{"compound": "am-InGaZnO4", "system": "O atom (bonded to 1 In and 2 Ga; 3.44 Å from the defect) at an O vacancy holding one H (charge +1; as H on metal; the missing O was bonded to 2 In and 1 Ga; nearest metals Ga at 1.9 Å, In at 2.1 Å, In at 2.7 Å, In at 3.5 Å and In at 3.6 Å)", "method": "r²SCAN", "remark": "such values missed their lab check; a learned potential made the glass", "oxygen-17 quadrupolar coupling C_Q [MHz]": 5.34, "quadrupole asymmetry parameter η": 0.18}